DFT (r2SCAN) run on NiPtMo2 [P4/mmm, No. 123] finished: direction-averaged Drude plasma frequency = 5.587 eV, Drude ħω_p (ab-plane component) = 5.605 eV, c-axis unscreened plasma energy = 5.551 eV, orientationally averaged ρλ figure of merit = 8.670 10⁻¹⁶ Ω m², in-plane ρλ product = 8.854 10⁻¹⁶ Ω m², ρλ along the c-axis = 8.325 10⁻¹⁶ Ω m²
r²SCAN+rVV10 run on Al5Cu [P4/mmm, No. 123] finished: direction-averaged Drude plasma frequency = 9.921 eV, Drude ħω_p (ab-plane component) = 10.33 eV, c-axis unscreened plasma energy = 9.059 eV, orientationally averaged ρλ figure of merit = 6.576 10⁻¹⁶ Ω m², in-plane ρλ product = 6.232 10⁻¹⁶ Ω m², ρλ along the c-axis = 7.394 10⁻¹⁶ Ω m²
DFT (r2SCAN) run on Sc4O [Pm-3m] finished: direction-averaged Drude plasma frequency = 3.752 eV, orientationally averaged ρλ figure of merit = 8.754 10⁻¹⁶ Ω m²
DFT (PBEsol) run on CuBa4 [Pm-3m, No. 221] finished: direction-averaged Drude plasma frequency = 1.937 eV, orientationally averaged ρλ figure of merit = 44.08 10⁻¹⁶ Ω m², ν (Hill average) = 0.259, longitudinal sound speed in the polycrystalline material = 2.411 km s⁻¹, polycrystalline shear wave velocity = 1.375 km s⁻¹, Debye temperature from elastic constants = 122.9 K
DFT (PBEsol) run on Hf2IrNi3 [R-3m] (remark: doubtful) finished: direction-averaged Drude plasma frequency = 3.508 eV, Drude ħω_p (ab-plane component) = 3.516 eV, c-axis unscreened plasma energy = 3.493 eV
DFT (r2SCAN) run on ZnPtLa [P63/mmc, No. 194] finished: direction-averaged Drude plasma frequency = 4.976 eV, Drude ħω_p (ab-plane component) = 5.151 eV, c-axis unscreened plasma energy = 4.605 eV, orientationally averaged ρλ figure of merit = 12.29 10⁻¹⁶ Ω m², in-plane ρλ product = 11.57 10⁻¹⁶ Ω m², ρλ along the c-axis = 14.05 10⁻¹⁶ Ω m²
DFT (r2SCAN) run on WVCN [P3m1, No. 156], under uniaxial strain of +1.6% in the [11-20] direction, other dimensions fixed (remark: doubtful: the differences between the cells may be largely numerical noise or rounding) finished: direction-averaged Drude plasma frequency = 1.929 eV, orientationally averaged ρλ figure of merit = 41.66 10⁻¹⁶ Ω m²
DFT (r2SCAN) run on Cu4IrTa [F-43m, No. 216] (remark: doubtful: two programs disagree under PBEsol) finished: direction-averaged Drude plasma frequency = 2.042 eV, orientationally averaged ρλ figure of merit = 45.52 10⁻¹⁶ Ω m²
DFT (r2SCAN) run on AlInMg [Imma, No. 74] finished: direction-averaged Drude plasma frequency = 7.658 eV, orientationally averaged ρλ figure of merit = 10.06 10⁻¹⁶ Ω m²
DFT (r2SCAN) run on Sn2GaCd [P4/mmm, No. 123] finished: direction-averaged Drude plasma frequency = 9.784 eV, Drude ħω_p (ab-plane component) = 10.49 eV, c-axis unscreened plasma energy = 8.199 eV, orientationally averaged ρλ figure of merit = 7.605 10⁻¹⁶ Ω m², in-plane ρλ product = 6.636 10⁻¹⁶ Ω m², ρλ along the c-axis = 10.74 10⁻¹⁶ Ω m²
DFT (PBEsol) run on Cu4RhTi [F-43m, No. 216] finished: direction-averaged Drude plasma frequency = 3.529 eV, orientationally averaged ρλ figure of merit = 11.05 10⁻¹⁶ Ω m², ν (Hill average) = 0.333, longitudinal sound speed in the polycrystalline material = 5.597 km s⁻¹, polycrystalline shear wave velocity = 2.804 km s⁻¹, Debye temperature from elastic constants = 405.3 K